First-principles data

* PdAuSn8 (space group C222), -0.8% biaxial strain in the (010) plane: DFT (PBEsol) distance from Sn to its farthest first-shell neighbor 3.029 angstrom, (010) out-of-plane strain 0.847 %